First-principles data

Q: What does r2SCAN give for CuAgAu2 (P4/mmm)?
A: The principal component of the electric field gradient at the gold site is 6.50 ×10²¹ V/m², the EFG asymmetry (Au) is 0.34, the abs(C_Q) for Au is 86.0 MHz and the highest nuclear quadrupole resonance frequency of gold is 43.8 MHz.

Task: estimate the r2SCAN result for SrIrGa (P6̄m2).
Answer: principal component of the electric field gradient at the iridium site 10.5 ×10²¹ V/m² and EFG asymmetry (Ir) 0.00

Q: What does r2SCAN with spin–orbit coupling give for FeNi15Al4 (P4/mmm)?
A: The magnetocrystalline anisotropy K is -0.081 MJ/m³ and the E_MAE is -0.018 meV per magnetic atom.

Task: estimate the r2SCAN result for migration of the zirconium interstitial in α-quartz germanium dioxide (P3₁21) (q=+2) (remark: only the highest hops were relaxed with spin polarisation).
Answer: energy barrier for migration in at least the [0 0 1] direction 2.10 eV

Q: What does r2SCAN give for the 197Au Mössbauer spectrum of HfAuZn₂ (Cmcm)?
A: The Au Mössbauer ΔE_Q is 1.51 mm/s, the principal component of the electric field gradient at the gold site is 13.1 ×10²¹ V/m² and the EFG asymmetry (Au) is 0.75.

Task: estimate the r2SCAN with spin–orbit coupling result for RbLiMnBr4 (P21/m).
Answer: m_orb(Mn) for M ∥ [−0.48 0 1] 0.016 μB and μ_orb of Mn (spins ∥ b) 0.014 μB

Q: What does r2SCAN+U shifted to the HSE06 gap give for CoGaRhO4 (P4122)?
A: The refractive index n (λ → ∞) is 2.26, the high-frequency dielectric constant is 5.11, the real part of the complex refractive index at 589 nm is 2.36, the zero-frequency electronic birefringence Δn(0) is 0.006, the birefringence value (Δn) at λ = 589 nm is 0.013 and the photon energy hν at the 1 per micron onset of direct absorption is 3.19 eV.

Task: estimate the r2SCAN+rVV10 result for Fd-3m Si(100) on P-43m Cu3TaS4(100).
Answer: separation work 0.53 J m-2 and interface dipole barrier -0.11 eV

Q: What does DD-RSH-CAM give for a hydrogen interstitial defect in LaCuS₂ (P2₁/c)?
A: The E(+1/-1) - E_VBM is 1.47 eV and the E_CBM - E(+1/-1) is 0.99 eV.

Q: What does r2SCAN give for Sc4InSbN2 (P-6m2)?
A: The visible light transmittance of a 10 nm film is 39 %.

Q: What does r2SCAN give for CsEu₂F₇ (C2/m)?
A: The shortest Eu–F distance is 2.24 Å and the shortest Cs–F distance is 3.10 Å.

Task: estimate the GW (G₀W₀@r2SCAN) result for titanium trifluoride (Cmmm).
Answer: calculated bandgap energy 2.28 eV

Q: What does r2SCAN with HSE06 band edges give for W vacancy in Ba3SrZn2W2O12 (R3m) (site 3a at 0 0 0.87)?
A: The no. of unpaired electrons for defect charge 0 is 2.

Task: estimate the r2SCAN result for the 197Au Mössbauer spectrum of AuIrSe₂ (R3̄m).
Answer: Au Mössbauer ΔE_Q -4.52 mm/s, principal component of the electric field gradient at the gold site -42.6 ×10²¹ V/m² and EFG asymmetry (Au) 0.00

Task: estimate the r2SCAN with spin–orbit coupling result for MgFePd₁₄ (P4/mmm).
Answer: m_L(Fe) with spins along the c direction 0.056 μB and orbital moment per Fe atom (M ∥ a) 0.062 μB

Q: What does HSE06 with spin–orbit coupling give for Ni3Ti-type HfPd₃?
A: The intrinsic Seebeck coefficient along the c axis at 600 K is -7 uV/K.